* tetragonal Bi2CuY (P4/nmm, no. 129): r2SCAN+rVV10 main component Vzz of the EFG tensor at Y -1.43 ×10²¹ V/m², Y quadrupolar asymmetry parameter ηQ 0.00
* SrMg2ZnSn (I4mm): r2SCAN main component Vzz of the EFG tensor at Sr 3.11 ×10²¹ V/m², Sr quadrupolar asymmetry parameter ηQ 0.00, magnitude of the Sr quadrupole coupling constant 23.0 MHz, highest ν_NQR(Sr) 3.83 MHz, main component Vzz of the EFG tensor at Mg 0.52 ×10²¹ V/m², Mg quadrupolar asymmetry parameter ηQ 0.95
* monoclinic C2HoKO6 (C2/c, no. 15): r2SCAN main component Vzz of the EFG tensor at K 0.92 ×10²¹ V/m², K quadrupolar asymmetry parameter ηQ 0.25, magnitude of the K quadrupole coupling constant 1.34 MHz, highest ν_NQR(K) 0.679 MHz, main component Vzz of the EFG tensor at C 2.89 ×10²¹ V/m², C quadrupolar asymmetry parameter ηQ 0.25
* AlSbI6 (C2/m): r2SCAN+rVV10 main component Vzz of the EFG tensor at Al -1.58 ×10²¹ V/m², Al quadrupolar asymmetry parameter ηQ 0.11, magnitude of the Al quadrupole coupling constant 5.61 MHz, highest ν_NQR(Al) 1.68 MHz, main component Vzz of the EFG tensor at Sb 21.0 ×10²¹ V/m², Sb quadrupolar asymmetry parameter ηQ 0.68
* triclinic O8P2PbTh (P-1, no. 2): r2SCAN main component Vzz of the EFG tensor at Pb 7.65 ×10²¹ V/m², Pb quadrupolar asymmetry parameter ηQ 0.64, main component Vzz of the EFG tensor at Th 26.9 ×10²¹ V/m², Th quadrupolar asymmetry parameter ηQ 0.95, magnitude of the Th quadrupole coupling constant 2022 MHz, highest ν_NQR(Th) 540 MHz
* orthorhombic Co3Ga5Zr2 (Ibam, no. 72): r2SCAN main component Vzz of the EFG tensor at Zr 8.66 ×10²¹ V/m², Zr quadrupolar asymmetry parameter ηQ 0.10, magnitude of the Zr quadrupole coupling constant 36.9 MHz, highest ν_NQR(Zr) 11.0 MHz
* tetragonal Ge2HfY2 (P4/mbm, no. 127): r2SCAN main component Vzz of the EFG tensor at Ge 8.08 ×10²¹ V/m², Ge quadrupolar asymmetry parameter ηQ 0.25, magnitude of the Ge quadrupole coupling constant 38.3 MHz, highest ν_NQR(Ge) 6.35 MHz
* tetragonal CuNi3P4Y2 (P-4m2, no. 115): r2SCAN main component Vzz of the EFG tensor at Y -0.65 ×10²¹ V/m², Y quadrupolar asymmetry parameter ηQ 0.62, main component Vzz of the EFG tensor at Cu 0.47 ×10²¹ V/m², Cu quadrupolar asymmetry parameter ηQ 0.00, magnitude of the Cu quadrupole coupling constant 2.49 MHz, highest ν_NQR(Cu) 1.24 MHz
* trigonal Mn2PS6 (P-31m, no. 162): r2SCAN+rVV10 main component Vzz of the EFG tensor at Mn 1.01 ×10²¹ V/m², Mn quadrupolar asymmetry parameter ηQ 0.00, magnitude of the Mn quadrupole coupling constant 8.07 MHz, highest ν_NQR(Mn) 2.42 MHz, main component Vzz of the EFG tensor at P 0.105 ×10²¹ V/m², P quadrupolar asymmetry parameter ηQ 0.00
* tetragonal CoNbO6Ta (P42nm, no. 102): r2SCAN+U main component Vzz of the EFG tensor at Co -9.13 ×10²¹ V/m², Co quadrupolar asymmetry parameter ηQ 0.19, magnitude of the Co quadrupole coupling constant 92.7 MHz, highest ν_NQR(Co) 19.8 MHz, main component Vzz of the EFG tensor at Ta 7.67 ×10²¹ V/m², Ta quadrupolar asymmetry parameter ηQ 0.89
* trigonal Cl6KNbRb (P-31c, no. 163): r2SCAN+rVV10 main component Vzz of the EFG tensor at Rb 2.11 ×10²¹ V/m², Rb quadrupolar asymmetry parameter ηQ 0.38, magnitude of the Rb quadrupole coupling constant 6.81 MHz, highest ν_NQR(Rb) 3.48 MHz, main component Vzz of the EFG tensor at K 1.09 ×10²¹ V/m², K quadrupolar asymmetry parameter ηQ 0.07
* monoclinic GeSb7Ti4 (Pm, no. 6): r2SCAN main component Vzz of the EFG tensor at Ge -14.3 ×10²¹ V/m², Ge quadrupolar asymmetry parameter ηQ 0.19, magnitude of the Ge quadrupole coupling constant 67.7 MHz, highest ν_NQR(Ge) 11.2 MHz
* trigonal Cl2Sr2Te (P-3m1, no. 164): r2SCAN+rVV10 main component Vzz of the EFG tensor at Cl -0.76 ×10²¹ V/m², Cl quadrupolar asymmetry parameter ηQ 0.00, magnitude of the Cl quadrupole coupling constant 1.50 MHz, highest ν_NQR(Cl) 0.750 MHz
* hexagonal CaMg14Zr (P-6m2, no. 187): r2SCAN main component Vzz of the EFG tensor at Ca 2.02 ×10²¹ V/m², Ca quadrupolar asymmetry parameter ηQ 0.00, magnitude of the Ca quadrupole coupling constant 1.99 MHz, highest ν_NQR(Ca) 0.426 MHz, main component Vzz of the EFG tensor at Zr 3.25 ×10²¹ V/m², Zr quadrupolar asymmetry parameter ηQ 0.00
* monoclinic CuH2O6PbS (P21/m, no. 11): r2SCAN+U+rVV10 main component Vzz of the EFG tensor at Pb -25.8 ×10²¹ V/m², Pb quadrupolar asymmetry parameter ηQ 0.22, main component Vzz of the EFG tensor at Cu -12.1 ×10²¹ V/m², Cu quadrupolar asymmetry parameter ηQ 0.04, magnitude of the Cu quadrupole coupling constant 64.6 MHz, highest ν_NQR(Cu) 32.3 MHz
* rhombohedral C4CdMg3O12 (R32, no. 155): r2SCAN main component Vzz of the EFG tensor at Mg -0.35 ×10²¹ V/m², Mg quadrupolar asymmetry parameter ηQ 0.39, magnitude of the Mg quadrupole coupling constant 1.67 MHz, highest ν_NQR(Mg) 0.488 MHz, main component Vzz of the EFG tensor at Cd -3.35 ×10²¹ V/m², Cd quadrupolar asymmetry parameter ηQ 0.00
* tetragonal FIRa (P4/nmm, no. 129): r2SCAN+rVV10 main component Vzz of the EFG tensor at Ra 14.2 ×10²¹ V/m², Ra quadrupolar asymmetry parameter ηQ 0.00, main component Vzz of the EFG tensor at I 0.152 ×10²¹ V/m², I quadrupolar asymmetry parameter ηQ 0.00, magnitude of the I quadrupole coupling constant 2.52 MHz, highest ν_NQR(I) 0.757 MHz
* rhombohedral AlBiCdTe (R3m, no. 160): r2SCAN+rVV10 main component Vzz of the EFG tensor at Cd -5.00 ×10²¹ V/m², Cd quadrupolar asymmetry parameter ηQ 0.00, main component Vzz of the EFG tensor at Al 0.88 ×10²¹ V/m², Al quadrupolar asymmetry parameter ηQ 0.00, magnitude of the Al quadrupole coupling constant 3.12 MHz, highest ν_NQR(Al) 0.937 MHz
* CaMg2MnS4 (I4/mmm): r2SCAN main component Vzz of the EFG tensor at Ca 1.83 ×10²¹ V/m², Ca quadrupolar asymmetry parameter ηQ 0.00, magnitude of the Ca quadrupole coupling constant 1.81 MHz, highest ν_NQR(Ca) 0.388 MHz, main component Vzz of the EFG tensor at Mg -0.34 ×10²¹ V/m², Mg quadrupolar asymmetry parameter ηQ 0.00
* monoclinic Br8MoRbTl2 (P2/m, no. 10): r2SCAN+U+rVV10 main component Vzz of the EFG tensor at Rb 2.53 ×10²¹ V/m², Rb quadrupolar asymmetry parameter ηQ 0.87, magnitude of the Rb quadrupole coupling constant 8.17 MHz, highest ν_NQR(Rb) 4.57 MHz, main component Vzz of the EFG tensor at Tl 7.68 ×10²¹ V/m², Tl quadrupolar asymmetry parameter ηQ 0.45
* BaAg2SiTeS3 (Cm): r2SCAN+rVV10 main component Vzz of the EFG tensor at Si 1.62 ×10²¹ V/m², Si quadrupolar asymmetry parameter ηQ 0.50, main component Vzz of the EFG tensor at Te 32.8 ×10²¹ V/m², Te quadrupolar asymmetry parameter ηQ 0.83
* tetragonal LaNOV (P4/nmm, no. 129): r2SCAN main component Vzz of the EFG tensor at La -14.1 ×10²¹ V/m², La quadrupolar asymmetry parameter ηQ 0.00, magnitude of the La quadrupole coupling constant 70.3 MHz, highest ν_NQR(La) 15.1 MHz, main component Vzz of the EFG tensor at V 9.96 ×10²¹ V/m², V quadrupolar asymmetry parameter ηQ 0.00
* Cs2CdSn (Cmcm): r2SCAN main component Vzz of the EFG tensor at Sn -4.63 ×10²¹ V/m², Sn quadrupolar asymmetry parameter ηQ 0.83
* tetragonal Al2BaCu4 (I4/mcm, no. 140): r2SCAN main component Vzz of the EFG tensor at Ba 23.7 ×10²¹ V/m², Ba quadrupolar asymmetry parameter ηQ 0.00, magnitude of the Ba quadrupole coupling constant 135 MHz, highest ν_NQR(Ba) 67.5 MHz, main component Vzz of the EFG tensor at Cu -2.68 ×10²¹ V/m², Cu quadrupolar asymmetry parameter ηQ 0.35